DFT-LDA predicts that hexagonal NbAuGa (No. 187) has a formation energy of -0.25 eV per atom.
r²SCAN+rVV10 gives monoclinic GeSSe (No. 6) a formation energy of -0.25 eV per atom.
LAK gives tetragonal Sc4InN5 (No. 87) (remark: doubtful: it includes the strain energy of another functional's geometry) a formation energy of -1.65 eV per atom.
HSE06 hybrid DFT predicts that CdGa7 (Fm-3m) has a formation energy of 0.08 eV per atom.
PET-OMat-S (machine-learned potential) predicts that GaBSb2 (R3m) has a formation energy of 0.28 eV per atom.
DFT-LDA predicts that TiMoInC (P63mc) (remark: doubtful: it includes the strain energy of another functional's geometry) has a formation energy of -0.50 eV per atom.
vdW-DF-C09 gives TiV3W8 (P-4m2) (remark: doubtful: it includes the strain energy of another functional's geometry) a formation energy of 0.37 eV per atom.
GGA-PBEsol predicts that PbSnMg2Se4 (R3m) has a formation energy of -0.84 eV per atom.
MS1 predicts that tetragonal VRuFe2 (No. 123) (remark: doubtful) has a formation energy of -0.12 eV per atom.
TPSS gives rhombohedral Pb2ScBiO6 (No. 148) a formation energy of -1.69 eV per atom.
r2SCAN meta-GGA predicts that GaHfZr2N4 (P2/m) has a formation energy of -1.35 eV per atom.
Experiment gives Cu2In (η, P63/mmc) a formation enthalpy of -24 kJ/mol. PET-OMat-S (machine-learned potential) predicts that orthorhombic Cu2In (No. 62) has a formation energy of 0.06 eV per atom.
AM05 gives rhombohedral Ta2In2C (No. 166) (remark: doubtful: it includes the strain energy of another functional's geometry) a formation energy of -0.34 eV per atom.
GGA-PBEsol gives hexagonal Zr4InSiC2 (No. 187) a formation energy of -0.82 eV per atom.
vdW-DF predicts that tetragonal SrNiMnGe2 (No. 119) (remark: doubtful: it includes the strain energy of another functional's geometry) has a formation energy of -0.37 eV per atom.
mBEEF gives Rb3KIn4Sb4H4 (R3m) (remark: doubtful: it includes the strain energy of another functional's geometry) a formation energy of -0.36 eV per atom.